Simulation summary

A surface Hf atom (bonded to 4 O, and to 2 O of the adsorbate; 0.8 Å below the adsorbate-free surface's top heavy atom) beside intact adsorbed Mo(CO)6 on clean m-HfO2(001) (at a coverage of 0.95/nm²) was studied in r2SCAN ΔSCF on r2SCAN+rVV10 geometries (remark: its lab check passed, but had no case like this; the surface is metastable, as it has a lower form; a bond of the surface opens; less sure, as electrons probably drifted into a level that the hole pulls down; less sure for a transition metal in a compound), where its core-level Hf 4f7/2 binding-energy shift (relative to the substrate's own line) equals 0.15 eV and its final-state (screening) part of the Hf 4f7/2 shift (relative to the substrate's own line) equals 0.01 eV.
bismuth diffusion along the Σ11 (113)[1-10] symmetric tilt grain boundary in face-centered cubic iridium was studied in RPBE (remark: the same calculation in r2SCAN missed its lab check), where its energy of the substitutional Bi above the most stable state of Bi there equals 0.26 eV and its energy of the pair of substitutional Bi and a vacancy on Ir sites above the most stable state of Bi there equals 0.00 eV.
The band of the rock of NH2 bonded to Si (mixed with the wag of NH2 bonded to Hf and Si; the higher in wavenumber of 2 such; one mode per cell) at the reacting site after the step N-H* + HfCl4 → N-HfCl3* + HCl on amorphous Si3N4 surface carrying 4.3 × 10¹⁴ NH2/cm² and 4.3 × 10¹⁴ NH/cm² (1.2 nm² supercell) was studied in r2SCAN+rVV10 (remark: such values missed their lab check in r2SCAN+rVV10; one small patch, and a learned potential made the glass; the product may have lower forms), where its harmonic wavenumber equals 884 cm-1.
Within DFT (PBEsol), the band of the rock of CH3 bonded to N (mixed with the antisymmetric N-C stretch of CH3 bonded to N; the 2nd highest in wavenumber of 3 such; 8 modes per cell) at the reacting site after the step O-H* + Mo(NMe2)4 → O-Mo(NMe2)3* + HNMe2 on SiO2(101) (α-cristobalite, 4.9 single silanols/nm²) (1.6 nm² supercell) (remark: such values missed their lab check in r2SCAN+rVV10; the product may have lower forms) is found to have a harmonic wavenumber (intensity-weighted mean) of 1025 cm-1.
Within DFT (r2SCAN), an O atom (bonded to 1 In, 2 Ga and 1 Zn; to 1 In, 1 Ga and 1 Zn without the defect; 3.15 Å from the defect) at interstitial H (charge -1; as H on metal; nearest metals Zn at 1.6 Å, Ga at 1.8 Å, In at 3.1 Å, In at 3.3 Å and In at 3.3 Å) in amorphous In-Ga-Zn oxide (In:Ga:Zn = 3:1:1) (remark: such values missed their lab check; a learned potential made the glass; usually not the lowest form at this charge) is found to have a quadrupole coupling C_Q of ¹⁷O of -1.53 MHz and a field-gradient asymmetry η of 0.58.
An O atom (bonded to 1 In and 3 Zn; 2.98 Å from the defect) at an O vacancy holding two H (charge 0; as two H on metals; the missing O was bonded to 2 In and 2 Zn; nearest metals In at 2.1 Å, Zn at 2.2 Å, Zn at 2.4 Å, In at 2.8 Å and Zn at 3.0 Å) in amorphous In-Zn-O with In:Zn = 1:2 was studied in HSE06 on r2SCAN geometries (remark: such values missed their lab check; a learned potential made the glass; includes a lasting rearrangement of the glass), where its quadrupole coupling C_Q of ¹⁷O equals -2.42 MHz.
Within r2SCAN+rVV10, a top Hf atom (originally bonded to 6 F; already out on the surface, 6.3 Å from its lattice site) carrying 1 SCH3 (the surface has 1 F fewer) on fluorinated m-HfO2(-111), F areal density 18.3 × 10¹⁴ cm⁻² (surface: rebuilt, cell area: 1.31 nm²) (remark: the surface has many rebuilt forms, and lower ones may exist; the surface is metastable, as it has a lower form) is found to have a Bader charge of the Hf atom of 2.76 e, a total Bader charge of the ligands of -0.48 e, an outward displacement of the Hf atom of -1.17 Å, a length of the Hf atom's shortest bond to the surface of 2.11 Å and a number of the Hf atom's remaining bonds to the surface of 3.
an O vacancy with added S near the interface of amorphous Al2O3 on amorphous InGaZnO4 (0.6 Å into the amorphous Al2O3 from interface 1) was studied in hybrid DFT (HSE06) (remark: one site in one model; a metastable level; the passivant doesn't stay bonded at the defect; includes a wider rearrangement of the stack; an unsure charge correction; its depth differs with its charge; this method missed its lab check), where its transition level above valence band of amorphous InGaZnO4 (+6/+5) equals 1.96 eV.